Computed values

We ran PBEsol on NaAgZnSiTe4 in I-4, no. 82 (remark: without LO-TO splitting) and found that its highest Γ-point phonon frequency is 345 cm-1. We ran r²SCAN on TiS2 (titanium disulfide) in P4_2/mnm, no. 136 (remark: without LO-TO splitting) and found that its highest Γ-point phonon frequency is 404 cm-1. We ran LAK on Y2Ir2Ag in Immm, no. 71 and found that its D(E) averaged from about 0.2 eV below to about 0.2 eV above EF is 0.480 states/eV per atom. When TaVWRu in P4mm, no. 99 is calculated with MACE-MPA-0 (machine-learned potential), the C44 is 82.56 GPa, the Poisson's ratio (Voigt–Reuss–Hill average) is 0.336, the longitudinal acoustic velocity (polycrystalline average) is 5.330 km/s, the transverse elastic wave velocity in the polycrystal is 2.651 km/s and the Debye temperature from elastic wave velocities is 355.5 K. When TiCuAl2 in P4/mmm, no. 123 is calculated with PET-OMat-S (machine-learned potential), the C44 is 89.55 GPa, the Poisson's ratio (Voigt–Reuss–Hill average) is 0.243, the longitudinal acoustic velocity (polycrystalline average) is 6.676 km/s, the transverse elastic wave velocity in the polycrystal is 3.888 km/s and the Debye temperature from elastic wave velocities is 524.1 K. We ran HSE06 on AuCuIn2O4 in P-6m2, no. 187 (at a pressure of 4 GPa) (remark: without LO-TO splitting) and found that its highest Γ-point phonon frequency is 736 cm-1. When MnCr3Al2B4 in Cm is calculated with PET-OMat-S (machine-learned potential), the volume per atom is 9.3 A^3/atom. We ran HSE06 on Mg2TeO5 in Cmcm and found that its volume per atom is 12.1 A^3/atom. We ran HSE06 on Zr2Co2NiIr in C2/m, no. 12 and found that its volume per atom is 14.2 A^3/atom. We ran EAM (force field) on Heusler TiCo2Al (+1.2% isotropic strain within the (001) plane) (remark: without LO-TO splitting) and found that its highest Γ-point phonon frequency is 282 cm-1. Experiment gives Sb2O5 (phase not stated) a static permittivity of 20 (anodic passive film on the metal). When Sb2O5 (antimony(V) oxide) in Fdd2, no. 43 (+2% isotropic strain within the (001) plane) is calculated with PBEsol (remark: doubtful), the low-frequency dielectric constant is 10.9. When Ag2CuRu in I-4m2, no. 119 is calculated with PET-OMat-S (machine-learned potential) (remark: without LO-TO splitting), the highest Γ-point phonon frequency is 204 cm-1.